First-principles data

r²SCAN run on RbAgTiF6 (P312) finished: average partial charge on rubidium by Bader partitioning = 0.94 e, average partial charge on silver by Bader partitioning = 0.81 e, average partial charge on titanium by Bader partitioning = 2.54 e, average partial charge on fluorine by Bader partitioning = -0.72 e
r²SCAN run on Ge2LaMgNi (P4/nmm) finished: average partial charge on lanthanum by Bader partitioning = 1.51 e, average partial charge on magnesium by Bader partitioning = 1.48 e, average partial charge on nickel by Bader partitioning = -0.44 e, average partial charge on germanium by Bader partitioning = -1.28 e
r²SCAN run on Hf4Zn (I4/mmm) finished: average partial charge on hafnium by Bader partitioning = 0.35 e, average partial charge on zinc by Bader partitioning = -1.17 e
r2SCAN+rVV10 run on Mg2Sb3Sr2 (C2/m) finished: average partial charge on strontium by Bader partitioning = 1.42 e, average partial charge on magnesium by Bader partitioning = 1.54 e, average partial charge on antimony by Bader partitioning = -1.97 e
r²SCAN run on FeRh9Sc2 (P4/mmm) finished: average partial charge on scandium by Bader partitioning = 1.61 e, average partial charge on iron by Bader partitioning = 0.80 e, average partial charge on rhodium by Bader partitioning = -0.45 e
r²SCAN run on Ag4Mo2O9 (P-1) finished: average partial charge on silver by Bader partitioning = 0.89 e, average partial charge on molybdenum by Bader partitioning = 2.76 e, average partial charge on oxygen by Bader partitioning = -1.01 e
r²SCAN run on CuZn5 (P-62m) finished: average partial charge on copper by Bader partitioning = -0.21 e, average partial charge on zinc by Bader partitioning = 0.04 e
r2SCAN+rVV10 run on ThReI (R-3m) finished: average partial charge on thorium by Bader partitioning = 1.78 e, average partial charge on rhenium by Bader partitioning = -1.13 e, average partial charge on iodine by Bader partitioning = -0.65 e
r²SCAN run on CaO4RuSr (I4mm) finished: average partial charge on strontium by Bader partitioning = 1.59 e, average partial charge on calcium by Bader partitioning = 1.60 e, average partial charge on ruthenium by Bader partitioning = 1.84 e, average partial charge on oxygen by Bader partitioning = -1.26 e
r2SCAN+rVV10 run on C9H8ClCoN3O3 (Cc) finished: average partial charge on cobalt by Bader partitioning = 1.40 e, average partial charge on carbon by Bader partitioning = 0.41 e, average partial charge on oxygen by Bader partitioning = -1.25 e, average partial charge on nitrogen by Bader partitioning = -0.96 e, average partial charge on hydrogen by Bader partitioning = 0.28 e, average partial charge on chlorine by Bader partitioning = -0.73 e
r²SCAN run on Co2Hf4In5 (P2/m) finished: average partial charge on hafnium by Bader partitioning = 1.32 e, average partial charge on cobalt by Bader partitioning = -1.37 e, average partial charge on indium by Bader partitioning = -0.50 e
r²SCAN run on Ag3AuZn2 (C2/m) finished: average partial charge on silver by Bader partitioning = -0.05 e, average partial charge on gold by Bader partitioning = -0.57 e, average partial charge on zinc by Bader partitioning = 0.35 e